Relaxed structures from a DFT study of anatase TiO2 with 4 V for Ti and 1 Ti vacancy in 16 formula units; lowest arrangement found, stress-free

They can include metastable forms, forms that only their symmetry keeps from distorting, and reference structures, such as a clean host or a free molecule. Many lattices were held, and may come from another functional. Learned potentials proposed many of the starting structures, and made any amorphous part.

A crystal, started in the anatase structure (32 O, 11 Ti and 4 V atoms), loosely relaxed in PBEsol with the lattice free:
47
Lattice="7.5341 -0.0002 0.033 -0.0002 7.5446 0.016 0.0412 0.02 9.3571" pbc="T T T"
Ti 3.762 0.098 0.06
Ti 3.751 3.77 0.054
O 0.066 1.92 0.347
O 3.677 1.917 0.399
O 7.532 5.692 0.409
O 3.74 5.686 0.466
O 7.511 0.027 1.976
O 3.778 0.07 2.031
O 3.762 3.753 2.036
O 7.527 3.804 1.987
Ti 0.048 1.934 2.297
Ti 3.78 5.694 2.366
Ti 7.543 5.7 2.371
O 5.638 1.915 2.475
V 3.98 1.926 2.555
O 1.874 1.878 2.722
O 1.883 5.678 2.73
O 5.655 5.66 2.805
O 3.722 1.927 4.203
O 0.08 1.901 4.295
O 3.778 5.682 4.375
O 7.527 5.682 4.372
V 1.726 1.801 4.587
Ti 1.872 5.561 4.685
Ti 5.64 5.648 4.752
O 1.903 0.064 4.97
O 1.891 3.73 4.999
O 5.669 3.841 5.295
O 5.677 7.516 5.278
O 1.918 1.885 6.556
O 1.917 5.668 6.606
O 5.668 5.674 6.909
Ti 2.002 0.016 7.016
O 5.678 1.869 7.007
V 5.688 3.484 6.986
Ti 1.961 3.746 7.017
V 5.723 7.354 6.966
O 3.848 0.018 7.375
O 3.83 3.753 7.391
O 7.525 3.759 7.392
O 7.515 7.552 7.39
O 1.915 0.026 8.905
O 1.912 3.854 8.924
O 5.668 0.045 9.03
O 5.665 3.81 9.011
Ti 7.512 3.847 9.346
Ti 7.504 0.067 9.354

A crystal, started in the anatase structure (Ti11V4O32), relaxed in PBEsol with the lattice free:
{"group": "C2", "cell": {"a": 10.646, "b": 10.651, "c": 9.405, "beta": 90.57}, "sites": [["O", "4c", 0.0005, 0.2513, 0.2083], ["O", "4c", 0.0008, 0.5047, 0.2886], ["O", "4c", 0.003, 0.7524, 0.2483], ["O", "4c", 0.0044, 0.9977, 0.2879], ["O", "4c", 0.1231, 0.3713, 0.4539], ["O", "4c", 0.1244, 0.1241, 0.5468], ["O", "4c", 0.1254, 0.1245, 0.9637], ["O", "4c", 0.1264, 0.6213, 0.541], ["O", "4c", 0.1266, 0.3759, 0.0365], ["O", "4c", 0.127, 0.8789, 0.0623], ["O", "4c", 0.1275, 0.8754, 0.4629], ["O", "4c", 0.1285, 0.6219, 0.9352], ["O", "4c", 0.2447, 0.7502, 0.7117], ["O", "4c", 0.2479, 0.7539, 0.2881], ["O", "4c", 0.2489, 0.5006, 0.765], ["O", "4c", 0.2498, 0.0023, 0.797], ["Ti", "2a", 0, 0.25, 0], ["Ti", "2b", 0, 0.499, 0.5], ["Ti", "2b", 0, 0.9912, 0.5], ["Ti", "4c", 0.1258, 0.129, 0.7496], ["Ti", "4c", 0.1271, 0.3774, 0.2501], ["Ti", "4c", 0.2463, 0.7461, 0.5014], ["Ti", "4c", 0.2487, 0.5017, 0.9948], ["V", "4c", 0.1044, 0.6451, 0.755], ["V", "4c", 0.1377, 0.8912, 0.2422]]}

A crystal, started in the anatase structure (Ti11V4O32), relaxed in r2SCAN+rVV10 with the lattice free:
{"group": "C2", "cell": {"a": 10.66, "b": 10.656, "c": 9.365, "beta": 90.53}, "sites": [["O", "4c", 0.0003, 0.5032, 0.7875], ["O", "4c", 0.0006, 0.2497, 0.7091], ["O", "4c", 0.0023, 0.751, 0.7483], ["O", "4c", 0.0046, 0.9955, 0.7869], ["O", "4c", 0.1232, 0.3699, 0.9546], ["O", "4c", 0.1241, 0.1223, 0.0462], ["O", "4c", 0.125, 0.1228, 0.4644], ["O", "4c", 0.1263, 0.6199, 0.0405], ["O", "4c", 0.1263, 0.3747, 0.5361], ["O", "4c", 0.1275, 0.6214, 0.4375], ["O", "4c", 0.1279, 0.8736, 0.9636], ["O", "4c", 0.1281, 0.8756, 0.5605], ["O", "4c", 0.245, 0.7479, 0.2127], ["O", "4c", 0.2478, 0.752, 0.787], ["O", "4c", 0.2495, 0.4986, 0.2669], ["O", "4c", 0.2498, 0.0008, 0.2957], ["Ti", "2a", 0, 0.4977, 0], ["Ti", "2a", 0, 0.9886, 0], ["Ti", "2b", 0, 0.2495, 0.5], ["Ti", "4c", 0.1213, 0.123, 0.2493], ["Ti", "4c", 0.1271, 0.3755, 0.7503], ["Ti", "4c", 0.246, 0.7442, 0.0012], ["Ti", "4c", 0.2482, 0.5016, 0.4955], ["V", "4c", 0.1041, 0.6437, 0.2564], ["V", "4c", 0.141, 0.8854, 0.7403]]}

A crystal, started in the anatase structure (Ti11V4O32), relaxed in LDA with the lattice free:
{"group": "C2", "cell": {"a": 10.554, "b": 10.553, "c": 9.312, "beta": 90.54}, "sites": [["O", "4c", 0.0004, 0.2496, 0.7088], ["O", "4c", 0.0007, 0.5031, 0.7877], ["O", "4c", 0.0035, 0.7517, 0.7495], ["O", "4c", 0.0044, 0.9957, 0.787], ["O", "4c", 0.123, 0.3693, 0.9545], ["O", "4c", 0.124, 0.1223, 0.0462], ["O", "4c", 0.1251, 0.1223, 0.4643], ["O", "4c", 0.1266, 0.3742, 0.536], ["O", "4c", 0.1268, 0.6193, 0.0412], ["O", "4c", 0.1271, 0.6215, 0.4374], ["O", "4c", 0.1273, 0.8755, 0.5609], ["O", "4c", 0.128, 0.8738, 0.9624], ["O", "4c", 0.2447, 0.7482, 0.2127], ["O", "4c", 0.2481, 0.7518, 0.7873], ["O", "4c", 0.2483, 0.4995, 0.2672], ["O", "4c", 0.2499, 0.0005, 0.2965], ["Ti", "2a", 0, 0.4975, 0], ["Ti", "2a", 0, 0.99, 0], ["Ti", "2b", 0, 0.2489, 0.5], ["Ti", "4c", 0.1232, 0.1239, 0.2501], ["Ti", "4c", 0.1271, 0.3754, 0.7498], ["Ti", "4c", 0.2466, 0.7444, 0.0012], ["Ti", "4c", 0.2485, 0.5006, 0.4939], ["V", "4c", 0.1046, 0.6432, 0.2559], ["V", "4c", 0.1394, 0.8861, 0.7414]]}
